Within PBEsol, MnIrCoSn (F-43m) (-2% uniaxial strain along [110]) is found to have a magnetization M of 1.25 μ_B/atom.

RhK$_{2}$CsO$_{2}$ (I4/mmm) (+3% biaxial (001) strain at constant perpendicular cell length) was studied in SCAN+rVV10, where its magnetization M equals 0.33 μ_B/atom.

Within MS2, Y3MnAl3Sn2 (P-62m, No. 189) is found to have a magnetization M of 0.25 μ_B/atom.

Ni$_{2}$NpSi$_{2}$ (I4/mmm) (under biaxial strain of +1.5% in the (110) plane) was studied in r2SCAN, where its magnetization M equals 0.10 μ_B/atom.

Ni$_{2}$Co (Cmcm) was studied in r2SCAN, where its magnetization M equals 1.12 μ_B/atom.

Au$_{2}$PtMn (P4/mmm) was studied in r2SCAN (remark: not the ground state), where its magnetization M equals 1.22 μ_B/atom.

Within HSE12, SnMn$_{3}$ (Pm-3n) (remark: not the ground state) is found to have a magnetization M of 3.10 μ_B/atom.

Within BEEF-vdW, ZnMn$_{3}$La$_{2}$Ge$_{4}$ (P-4m2) is found to have a magnetization M of 0.74 μ_B/atom.

Within PBEsol+SOC, CoPd$_{6}$Fe (P4/mmm) is found to have a magnetization M of 0.89 μ_B/atom.

Within HSE06, GaMn$_{2}$S$_{4}$ (Fd-3m) (remark: not the ground state) is found to have a magnetization M of 1.29 μ_B/atom.

VFeNi4 (Cmmm) was studied in LDA, where its magnetization M equals 0.00 μ_B/atom.

Within LDA, CrMgRbF$_{6}$ (P312) is found to have a magnetization M of 0.33 μ_B/atom.

AlNi$_{6}$Co$_{5}$ (Immm) was studied in r2SCAN, where its magnetization M equals 1.07 μ_B/atom.

Within r2SCAN0, α-O (C2/m) is found to have a magnetization M of 1.00 μ_B/atom.

Within LAK, AlB2-type CrB$_{2}$ (uniaxial [0001] strain of +1%) is found to have a magnetization M of 0.00 μ_B/atom.

Within PBEsol, FeLa$_{2}$Te (R-3m) (lattice fixed to that of La$_{2}$GaTe) is found to have a magnetization M of 0.27 μ_B/atom.

L10 NiFe (P4/mmm) (+2.25% shear strain between [001] and [110]) was studied in PBEsol, where its magnetization M equals 1.57 μ_B/atom. In the lab, unstrained Fe0.5Ni0.5 (alloy, Fm-3m) shows a saturation moment per atom of 1.56 μB (single crystal, 300 K, disordered, volume magnetization).

Within CAM-B3LYP, MnGe4S5 (I4) (spins alternating (101) planes) is found to have a magnetization M of 0.00 μ_B/atom.

WCoY$_{2}$O$_{6}$ (R-3) (ferromagnetic (10-11) sheets with alternating magnetization) was studied in HSE06, where its magnetization M equals 0.10 μ_B/atom.

Ga$_{2}$Co$_{2}$Se$_{5}$ (P-3m1) (under an applied pressure of 1.5 GPa) was studied in HSE06+SOC, where its magnetization M equals 0.22 μ_B/atom.

C36H22Br3N10 (P-1) (at 0.5 GPa) was studied in HSE06+D3(BJ) (remark: doubtful: the run may have ended in a false, metastable or unconverged electronic or spin state), where its magnetization M equals 0.00 μ_B/atom.

Within PBEsol+SOC, BaPbUCoO6 (I-4m2) is found to have a magnetization M of 0.09 μ_B/atom.

Within v2-sregTM, CrSCl (Pmmn) is found to have a magnetization M of 1.00 μ_B/atom.

RuFe$_{2}$Co$_{3}$O$_{8}$ (Cm) was studied in PBE+U, where its magnetization M equals 0.07 μ_B/atom.